r2SCAN run on AuSnP2 (gold tin phosphide) [C2/m] finished: electric field gradient V_zz at Au = -30.0 ×10²¹ V/m², (V_xx − V_yy)/V_zz at the Au site = 0.43, modulus of the gold nuclear quadrupole coupling e²Qq/h = 397 MHz, highest Au NQR frequency = 205 MHz
r²SCAN+U run on CuHgF4 (copper mercury fluoride) [I4/mcm] finished: electric field gradient V_zz at Hg = 3.84 ×10²¹ V/m², (V_xx − V_yy)/V_zz at the Hg site = 0.00
r2SCAN run on YAuAl intermetallic [P-6m2] finished: electric field gradient V_zz at Au = 43.8 ×10²¹ V/m², (V_xx − V_yy)/V_zz at the Au site = 0.00, modulus of the gold nuclear quadrupole coupling e²Qq/h = 579 MHz, highest Au NQR frequency = 289 MHz
r2SCAN run on Pd9Pt2Sb (palladium platinum antimonide) [P4/mmm] finished: electric field gradient V_zz at Pt = -2.50 ×10²¹ V/m², (V_xx − V_yy)/V_zz at the Pt site = 0.00
r2SCAN run on Hf3Rh2Ir intermetallic [P-3m1] finished: electric field gradient V_zz at Ir = 0.87 ×10²¹ V/m², (V_xx − V_yy)/V_zz at the Ir site = 0.00, modulus of the iridium nuclear quadrupole coupling e²Qq/h = 17.1 MHz, highest Ir NQR frequency = 8.57 MHz
r2SCAN run on BaRuIrSi2 [I-4m2] finished: electric field gradient V_zz at Ru = 4.75 ×10²¹ V/m²
r2SCAN run on UIr3B2 (uranium iridium boride) [P6/mmm] finished: electric field gradient V_zz at Ir = 9.00 ×10²¹ V/m², (V_xx − V_yy)/V_zz at the Ir site = 0.92, modulus of the iridium nuclear quadrupole coupling e²Qq/h = 178 MHz, highest Ir NQR frequency = 101 MHz
r2SCAN run on La2Ni3PtSb4 (lanthanum nickel platinum antimonide) [P-4m2] finished: electric field gradient V_zz at Pt = -5.50 ×10²¹ V/m², (V_xx − V_yy)/V_zz at the Pt site = 0.00
r2SCAN run on Pr5Ir4Sn10 [P4/mbm] finished: electric field gradient V_zz at Ir = 8.49 ×10²¹ V/m², (V_xx − V_yy)/V_zz at the Ir site = 0.71, modulus of the iridium nuclear quadrupole coupling e²Qq/h = 168 MHz, highest Ir NQR frequency = 90.5 MHz
r2SCAN run on Hf4AuSb [C2/m] finished: electric field gradient V_zz at Au = -24.5 ×10²¹ V/m², (V_xx − V_yy)/V_zz at the Au site = 0.93, modulus of the gold nuclear quadrupole coupling e²Qq/h = 324 MHz, highest Au NQR frequency = 184 MHz
r²SCAN+rVV10 run on NiIrBi6 intermetallic [C2/m] finished: electric field gradient V_zz at Ir = 2.54 ×10²¹ V/m², (V_xx − V_yy)/V_zz at the Ir site = 0.98
r2SCAN run on Sc3Ir4Si4 (scandium iridium silicide) [Immm] finished: electric field gradient V_zz at Ir = -23.4 ×10²¹ V/m², (V_xx − V_yy)/V_zz at the Ir site = 0.46, modulus of the iridium nuclear quadrupole coupling e²Qq/h = 461 MHz, highest Ir NQR frequency = 238 MHz
r2SCAN run on Ni3Ir intermetallic [Pmm2] finished: electric field gradient V_zz at Ir = -4.62 ×10²¹ V/m², (V_xx − V_yy)/V_zz at the Ir site = 0.05, modulus of the iridium nuclear quadrupole coupling e²Qq/h = 91.1 MHz, highest Ir NQR frequency = 45.6 MHz
r2SCAN run on HfNiIrGa [I-4m2] finished: electric field gradient V_zz at Hf = -4.40 ×10²¹ V/m², modulus of the hafnium nuclear quadrupole coupling e²Qq/h = 359 MHz, highest Hf NQR frequency = 76.9 MHz
r2SCAN run on FrOs2O6 (francium osmium oxide) [Fd-3m] finished: electric field gradient V_zz at Os = -11.3 ×10²¹ V/m², (V_xx − V_yy)/V_zz at the Os site = 0.24, modulus of the osmium nuclear quadrupole coupling e²Qq/h = 235 MHz, highest Os NQR frequency = 119 MHz
r2SCAN run on Ba2Pd6PtSb (barium palladium platinum antimonide) [C2/m] finished: electric field gradient V_zz at Pt = -25.9 ×10²¹ V/m², (V_xx − V_yy)/V_zz at the Pt site = 0.13